{"formula": "I4/m Nb21S8(100) on Fm-3m NdSb(100)", "xc": "r2SCAN+rVV10", "work of separation W_sep [J/m²]": 1.89, "minimum interfacial distance [Å]": 2.74, "work function of Nb21S8 minus that of NdSb [eV]": 0.0427}
{"formula": "monoclinic MgWO4(110)/cubic CdS(110) interface", "xc": "r2SCAN+rVV10", "work of separation W_sep [J/m²]": 0.404, "minimum interfacial distance [Å]": 2.32, "interface dipole potential step ΔV [eV]": -0.387}
{"formula": "ferroelectric orthorhombic HfO2(110)/monoclinic HfS3(001) interface", "xc": "r2SCAN+rVV10 with HSE06 band edges", "hole barrier from HfO2 into HfS3 [eV]": -0.0193, "electron barrier from HfS3 into HfO2 [eV]": 4.08}
{"formula": "TiO2(100) [P42/mnm]/trigonal CaI2(0001) interface", "xc": "r2SCAN+rVV10 with HSE06 band edges", "hole barrier from TiO2 into CaI2 [eV]": -1.36, "electron barrier from CaI2 into TiO2 [eV]": -2.27}
{"formula": "Si0.75Ge0.25/Si0.375Ge0.625 interface on a (001) Si0.75Ge0.25 substrate", "xc": "HSE06 with spin–orbit coupling", "electron barrier from Si0.75Ge0.25 into Si0.375Ge0.625 [eV]": 0.183, "hole barrier from Si0.75Ge0.25 into Si0.375Ge0.625 [eV]": -0.389, "computed E_g(Si0.75Ge0.25) [eV]": 1.02, "computed E_g(Si0.375Ge0.625) [eV]": 0.814}
{"formula": "trigonal Ta2C(0001)/cubic BP(111)A interface, lattice match 3", "xc": "r2SCAN+rVV10", "minimum interfacial distance [Å]": 2.45, "interface dipole potential step ΔV [eV]": 1.52}
{"formula": "cubic BaS(100)/cubic CdTe(110) interface, lattice match 2", "xc": "r2SCAN+rVV10 with HSE06 band edges", "hole barrier from BaS into CdTe [eV]": -0.816, "electron barrier from CdTe into BaS [eV]": 0.958}
{"formula": "orthorhombic ScTi3V4W4B8C4", "sg": "No. 25", "xc": "r²SCAN", "mean atomic volume [Å³/atom]": 10.1}
{"formula": "Ca2MgMn2As2O2", "sg": "I4/mmm", "xc": "r²SCAN", "mass per unit volume [g cm⁻³]": 4.50, "ΔE vs. competing phases [meV per atom]": 48, "E_coh per atom [eV atom⁻¹]": 4.48}
{"formula": "Na on top of GaAs(001)", "xc": "r²SCAN", "interface energy E_int [J/m²]": -0.542}
{"formula": "monoclinic TaAs2(100)/orthorhombic Y3GaO6(110) interface", "xc": "r2SCAN+rVV10", "minimum interfacial distance [Å]": 1.93, "interface dipole potential step ΔV [eV]": 1.61}
{"formula": "RhTa on amorphous Al2O3", "xc": "r2SCAN with HSE06 band edges", "remark": "a learned potential made the glass; doubtful", "hole injection barrier [eV]": 4.36}
{"formula": "L12 zirconium trialuminide", "sg": "No. 221", "xc": "r²SCAN", "computed E_g [eV]": 0.00, "measured": "ZrAl3 (tetragonal, I4/mmm): band gap 0 eV (a metal, no gap)"}
{"formula": "cubic TiRu(100)/cubic BaSnO3(100) interface, lattice match 2", "xc": "r2SCAN+rVV10", "minimum interfacial distance [Å]": 2.07, "interface dipole potential step ΔV [eV]": 1.03}
{"formula": "monoclinic BiScO3(010)/tetragonal BaTiO3(110) interface", "xc": "r2SCAN+rVV10 with HSE06 band edges", "hole barrier from BiScO3 into BaTiO3 [eV]": 0.0851, "electron barrier from BaTiO3 into BiScO3 [eV]": 0.387}
{"formula": "Fm-3m CsF(100) on P63/mmc AgAlO2(10-10)", "xc": "r2SCAN+rVV10", "work of separation W_sep [J/m²]": 0.297, "minimum interfacial distance [Å]": 2.61, "interface dipole potential step ΔV [eV]": -1.20}
{"formula": "Re on top of In2AsP(001)", "xc": "r2SCAN with HSE06 band edges", "remark": "this method failed a lab check: a barrier's change between two contacts on one III–V crystal; this method failed a lab check: a barrier's change between two nitrides or other such compounds on Si or Ge", "electron injection barrier [eV]": -0.00184, "hole injection barrier [eV]": 0.753}
{"formula": "Fm-3m SrF2(111) on I41/amd Mg2NF(101), fit 2", "xc": "r2SCAN+rVV10", "work of separation W_sep [J/m²]": 0.694, "minimum interfacial distance [Å]": 1.97, "interface dipole potential step ΔV [eV]": -0.204}
{"formula": "SnSe2 on WSe2", "xc": "r2SCAN+rVV10 with HSE06 band edges", "remark": "this method failed a lab check: barrier for holes", "hole barrier from WSe2 into SnSe2 [eV]": 1.23}
{"formula": "cubic antiperovskite Ca3PN(110)/rhombohedral CaCN2(01-12) interface", "xc": "r2SCAN+rVV10 with HSE06 band edges", "hole barrier from Ca3PN into CaCN2 [eV]": 3.28, "electron barrier from CaCN2 into Ca3PN [eV]": 0.0475}
{"formula": "Ir on top of Ga2AsSb(110)", "xc": "r2SCAN with HSE06 band edges", "remark": "this method failed a lab check: a barrier's change between two contacts on one III–V crystal; this method failed a lab check: a barrier's change between two nitrides or other such compounds on Si or Ge", "electron injection barrier [eV]": 0.0749, "hole injection barrier [eV]": 0.337}
{"formula": "tetragonal TaRu4Al3", "sg": "No. 123", "xc": "r²SCAN", "magnetic moment [μ_B/atom]": 0.00}
{"formula": "Y3Si5 on top of ZnSe(001)", "xc": "r²SCAN", "interface energy E_int [J/m²]": -0.855}
{"formula": "In on top of InAs(110)", "xc": "r2SCAN with HSE06 band edges", "remark": "this method failed a lab check: a barrier's change between two contacts on one III–V crystal; this method failed a lab check: a barrier's change between two nitrides or other such compounds on Si or Ge", "electron injection barrier [eV]": -0.298, "hole injection barrier [eV]": 0.547}
{"formula": "B1 MgO(100)/tetragonal FeGa3(101) interface, lattice match 2", "xc": "r2SCAN+rVV10 with HSE06 band edges", "hole barrier from MgO into FeGa3 [eV]": -3.13, "electron barrier from FeGa3 into MgO [eV]": 2.64}
{"formula": "cubic CsBr(110)/rhombohedral RbLuSe2(0001) interface, lattice match 2", "xc": "r2SCAN+rVV10 with HSE06 band edges", "hole barrier from CsBr into RbLuSe2 [eV]": -2.55, "electron barrier from RbLuSe2 into CsBr [eV]": 0.357}
{"formula": "Pm-3m RuAl(110) on Pm-3m SrTiO3(100)", "xc": "r2SCAN+rVV10 with HSE06 band edges", "remark": "this method failed a lab check: a barrier's change between two metals on one substrate", "electron injection barrier [eV]": 0.285, "hole injection barrier [eV]": 3.05}
{"formula": "Fd-3m NdMg2(110) on F-43m AlSb(110)", "xc": "r2SCAN+rVV10", "remark": "this method failed a lab check: work of separation", "work of separation W_sep [J/m²]": 1.72}
{"formula": "Y on top of BAs(110)", "xc": "r2SCAN with HSE06 band edges", "remark": "this method failed a lab check: a barrier's change between two contacts on one III–V crystal; this method failed a lab check: a barrier's change between two nitrides or other such compounds on Si or Ge", "electron injection barrier [eV]": 1.52, "hole injection barrier [eV]": 0.245}
{"formula": "hexagonal Ti3InB4", "sg": "No. 187", "xc": "r²SCAN", "B_0 [GPa]": 184}
{"formula": "cubic NaCl(100)/tetragonal K2HgO2(001) interface", "xc": "r2SCAN+rVV10", "work of separation W_sep [J/m²]": 0.358, "minimum interfacial distance [Å]": 2.98, "interface dipole potential step ΔV [eV]": 2.08}
{"formula": "hexagonal Hf5Ge3(10-10)/rhombohedral MoS2(0001) interface", "xc": "r2SCAN+rVV10", "remark": "this method failed a lab check: work of separation", "work of separation W_sep [J/m²]": 1.91}